Computed values

amorphous ternary oxide containing gallium and zinc in a mole ratio of 2 to 1, O atom (bonded to 2 Ga and 2 Zn; to 1 Ga and 2 Zn without the defect; 3.72 Å from the defect) at interstitial H (charge +1; as a hydroxyl; nearest metals Ga at 2.3 Å, Zn at 2.4 Å, Ga at 2.5 Å, Ga at 2.5 Å and Zn at 2.6 Å) by r2SCAN (remark: such values missed their lab check; a learned potential made the glass) -> C_Q(¹⁷O) -3.48 MHz, quadrupolar asymmetry parameter η_Q 0.71
second transition state in the aqueous cleavage of the Si-O bond of Si(OSiH3)2(CH3)-OSiH3 (a cluster model of a low-k organosilicate) by water (helped by acetic acid), 3 further explicit waters, etchant at 1 mol/L, associative path; at this point: Si-O breaks and 2 H transfers by ωB97M-V/SMD//B3LYP-D4 -> Si-O WBO (bond to leaving group) 0.40, IAO-derived charge of the silicon center 1.78 e, q_IAO(leaving O) -0.91 e
protolytic elimination of HF from WF₅I + HI to form WF₄I₂ in the gas phase by transition-state theory with Eckart tunneling on ωB97M-V//ωB97X-D3(BJ) (remark: this method missed its lab check on rates; part of the path wasn't followed, so the barrier may be higher) -> log10 of the high-pressure-limit rate constant (cm³ molecule⁻¹ s⁻¹) at 100 °C -28.8, log10 of the high-pressure-limit rate constant (cm³ molecule⁻¹ s⁻¹) at 200 °C -25.6, log10 of the high-pressure-limit rate constant (cm³ molecule⁻¹ s⁻¹) at 300 °C -23.5, log10 of the high-pressure-limit rate constant (cm³ molecule⁻¹ s⁻¹) at 400 °C -21.9
rutile TiO₂ supercell of 16 formula units containing 1 titanium vacancy and 4 V substituting for Ti, lowest arrangement found, stress-free, space group C2, the ideal rutile cell's axes a ≤ b, single domain at 0 K and fixed strain by r²SCAN+rVV10 with PBEsol's Born charges and ε∞ (remark: this method missed its lab check; functionals disagree on how polar it is; seems to include a switch that may be irreversible; the cell is polar, so this may be a frozen ferroelectric's response; undoped rutile TiO2 comes out much too soft) -> large-signal ε_r (E ∥ b, ±1 MV/cm) 203, polarisation response to a 1 MV/cm field along b, in the less polarisable sense 12.56 μC cm⁻², stored energy density ∫E dP from 0 to 1 MV/cm along b, on the stiffer side of the P–E curve 5.70 J/cm³, induced polarization along b at 1 MV/cm for the field polarity with the larger response 23.14 μC cm⁻², charged energy density for a b-axis field of 1 MV/cm with the dielectrically softer polarity 5.69 J/cm³
cubic RhSi in P2₁3, B20 structure, in tension along [110], other stresses relaxed by PBEsol (remark: not checked against measurements) -> critical engineering strain ε_c at peak tensile stress 11.2 %
Hf₀.₅Zr₀.₅O₂:Ba (Pca2₁, 6.25% cation-site substitution, 3.12% of O sites vacant for charge balance), (001) film at -2% biaxial strain, one quasi-random Hf15Zr15Ba2O62 cell, uniform polarization reversal through the tetragonal structure by HSE06 on r²SCAN+rVV10 geometries (remark: not checked against measurements; the tetragonal structure is distorted; the reversed state isn't stable) -> energy barrier to attain the tetragonal phase 40.9 meV per formula unit
gaseous Si3Cl8, name: octachlorotrisilane by G0W0@ωB97X-D3(BJ)//ωB97X-D3(BJ) -> IE of occupied level 13, numbered from the top with degenerate levels merged 19.0 eV
wurtzite BeO, gold incorporated on the beryllium sublattice by r2SCAN -> Bader charge on Au for defect charge state q = +2 1.32 e, Bader charge on Au for defect charge state q = +1 1.11 e, Bader charge on Au for defect charge state q = 0 0.78 e, Bader charge on Au for defect charge state q = -1 0.37 e, Bader charge on Au for defect charge state q = -3 -0.83 e
SiH3Cl adsorbed on Si-terminated NbSi2(10-12) precovered with 13.7 Si per nm², 1.53 nm² cell by r²SCAN+rVV10//rev-vdW-DF2 (remark: the same calculation in rev-vdW-DF2 missed its lab check on clean surfaces; the layer has a lower arrangement that the search missed) -> E_ads (negative if bound) -0.38 eV
cubic TaC in Fm-3m, magnesium incorporated on the tantalum sublattice by optB86b-vdW on r²SCAN geometries (remark: not checked against measurements) -> heat of solution of magnesium (references: bulk Mg and bulk Ta) 1.36 eV
outward diffusion of O at the Ru(10-11) surface, the most weakly bound atom of an adsorbed layer of 15.1 O atoms/nm² (10 per cell), with the others left on the surface, from its most stable site up to 2.15 Å deep to that on the surface by BEEF-vdW + harmonic transition-state theory on rescaled rev-vdW-DF2 geometries and vibrations (remark: not checked against measurements; a lower route may have been missed; the highest saddle may be that of a move along the surface) -> log₁₀(k/s⁻¹) at 200 °C 0.5, log₁₀(k/s⁻¹) at 300 °C 2.7, log₁₀(k/s⁻¹) at 400 °C 4.3
Al(CH3CH(CH2)CH3)2Cp adsorbed on Al/Cu-terminated θ-CuAl2(101) by rev-vdW-DF2 -> change in zero-point vibrational energy (ZPVE) upon adsorption -0.02 eV, net Bader charge of the adsorbate -0.28 e, change in work function due to adsorption of one adsorbate per 1.88 nm² -0.20 eV, ω_max of the adsorbate (harmonic) 3138 cm⁻¹
alpha-Al₂O₃, hafnium–germanium defect pair (Hf_Al–Ge_Al), charge -1, spin 1/2, about C3 symmetry, nucleus: O with 2 Al at 1.78 to 1.79 Å and 1 Hf at 2.00 Å, 2.66 Å from the atom with the most spin, mean of 3 alike by r²SCAN on HSE06 geometries (remark: in a test radical the isotropic part was over 25% off the all-electron value) -> a_iso(¹⁷O) -5.52 MHz, ¹⁷O dipolar hyperfine coupling T (A∥ = a_iso + 2T) -3.00 MHz
SiH₃(ads) → SiH₂(ads) + H(ads) on C54-TiSi₂(131) (Si/Ti termination, a < b < c) by harmonic transition-state theory on rev-vdW-DF2 (remark: this method missed its lab check on barriers) -> log10 of the rate constant of the forward reaction in s⁻¹ at 200 °C 9.9, log10 of the rate constant of the forward reaction in s⁻¹ at 300 °C 10.6, log10 of the rate constant of the forward reaction in s⁻¹ at 400 °C 11.0, log10(k_rev/s⁻¹) at 300 °C, per site at unit coverages 9.6
Si(100)-p(2×2) + 5.1 HBr/nm², adsorbed on the bare buckled-dimer surface, removal of one surface atom as SiBr3(g), 1.18 nm² cell by RPBE//r²SCAN+rVV10 (remark: not checked against measurements; a rebuilt layer, which a real surface needn't reach; an upper bound) -> E_removal (easiest site found, any ligands from the surface) 2.03 eV
gaseous Co(tmeda)(CH3)Cl, tmeda: tetramethylethylenediamine by ωB97M-V//ωB97X-D3(BJ) -> multiplicity of the electronic ground state 4